Computed values

Q: What does r2SCAN give for RbNaCdO₂ (C2/m)?
A: The m_e* is 0.31 m0.

Task: estimate the PET-OMat-S (machine-learned potential) result for BaMgS₂ (Cmcm).
Answer: lowest Γ-point phonon frequency excluding acoustic modes (imaginary reported as negative) -41.61 cm-1

Q: What does SOGGA11 give for NaNbS₃ (R-3)?
A: The calculated band gap E_g is 1.48 eV.

Task: estimate the r2SCAN result for CdMgSSe (Cm).
Answer: V/N 25.7 A^3/atom

Task: estimate the HSE06 result for BaCrSO (P2₁/m).
Answer: formation energy per atom -1.91 eV atom⁻¹

Q: What does PET-OMat-S (machine-learned potential) give for YCuSi (P-62m)?
A: The lowest Γ-point phonon frequency excluding acoustic modes (imaginary reported as negative) is 102.8 cm-1.

Task: estimate the PBEsol result for SrCaMg₄P₂As₂ (Cm).
Answer: V/N 22.8 A^3/atom

Q: What does r2SCAN give for VNi₂Ag (P4/mmm)?
A: The near-Fermi-level density of states (DOS, window half-width ≈ 0.2 eV) is 0.918 states/eV per atom and the Fermi velocity averaged over the Fermi surface is 2.960 10⁵ m/s.

Task: estimate the r2SCAN result for CaPbTe₂ (R-3m).
Answer: formation energy per atom -1.19 eV atom⁻¹

Q: What does PBEsol give for Sc₃Ir₃Rh₃Al₂Ga (Imm2)?
A: The V/N is 14.7 A^3/atom.

Task: estimate the PBEsol result for In₄SbPBi₂ (I-4).
Answer: formation energy per atom -0.02 eV atom⁻¹

Q: What does r2SCAN+rVV10 give for CuCd2GaO4 (I-42m)?
A: The formation energy per atom is -1.29 eV atom⁻¹.

Task: estimate the HISS result for MgAl2O4 (Cmcm) (+0.75% uniaxial strain along [100]).
Answer: calculated E_g^dir 8.457 eV

Q: What does MN15-L give for NaGaAs (C2/m)?
A: The calculated band gap E_g is 0.49 eV.

Task: estimate the PET-OMat-S (machine-learned potential) result for Ba₂HfMnO₆ (Fm-3m) (remark: not the ground state).
Answer: G_Hill 102.7 GPa, E_Hill 251.1 GPa, C11 281.6 GPa, C12 85.16 GPa, C44 105.8 GPa and VRH Poisson's ratio 0.222

Q: What does r2SCAN+D3(BJ) give for LuSb2O4Cl (P4/mmm)?
A: The static dielectric constant is 33.2.

Task: estimate the r2SCAN-L result for HfMoPt₄ (Pmmm).
Answer: calculated band gap E_g 0.00 eV

Task: estimate the OFR2 result for MgSc3Cu2 (P4/mmm).
Answer: near-Fermi-level density of states (DOS, window half-width ≈ 0.2 eV) 0.670 states/eV per atom

Task: estimate the r2SCAN+D4 result for cubic InN (+2.4% uniaxial strain along [111]).
Answer: calculated band gap E_g 0.00 eV
When unstrained InN (zincblende, F-43m) is measured, the band gap is 0.61 eV (direct).

Task: estimate the HSE06 result for ZrPtRuZn (F-43m).
Answer: Debye temperature derived from elastic moduli 363.7 K

Task: estimate the PBEsol+SOC result for FrCsAgAlCl6 (F-43m).
Answer: formation energy per atom -1.58 eV atom⁻¹

Task: estimate the r2SCAN result for La₂Pt₂Hg (Immm) (remark: doubtful: it relaxed to a cell whose proportions differ from the given one's by over 8%).
Answer: lowest Γ-point phonon frequency excluding acoustic modes (imaginary reported as negative) 23.21 cm-1

Task: estimate the HSE06 result for RuCu3 (Cmmm) (remark: doubtful).
Answer: Fermi velocity averaged over the Fermi surface 8.778 10⁵ m/s

Task: estimate the r2SCAN+D4 result for CaMg₂P₂O₈ (R-3).
Answer: m_e* 0.44 m0

Task: estimate the PBEsol result for Cs2LiInCl6 (P-3m1) (+1.5% uniaxial strain along [1-100]).
Answer: calculated E_g^dir 3.575 eV

Q: What does MS-B86bl give for Zr₃BC₃ (P4/mmm)?
A: The calculated band gap E_g is 0.00 eV.

Task: estimate the PET-OMat-S (machine-learned potential) result for LuNiF6 (R-3) (on the lattice of LuRhF6).
Answer: lowest Γ-point phonon frequency excluding acoustic modes (imaginary reported as negative) 67.24 cm-1

Task: estimate the HSE06 result for SrGeN₂O₈ (C2/m) (remark: doubtful).
Answer: reciprocal of the direction-averaged inverse hole effective mass 1.544 m0

Q: What does r2SCAN give for CsCl-type CoSi (Pm-3m) (+0.5% uniaxial strain along [001])?
A: The magnetic moment is 0.47 μB per atom.

Task: estimate the RPA@r2SCAN result for K2SnH6 (Fm-3m).
Answer: formation energy per atom -0.02 eV atom⁻¹

Q: What does LDA give for HfPdGe (F-43m)?
A: The formation energy per atom is -0.80 eV atom⁻¹.

Task: estimate the PET-OMat-S (machine-learned potential) result for RhAl₇ (P4/mmm).
Answer: formation energy per atom -0.24 eV atom⁻¹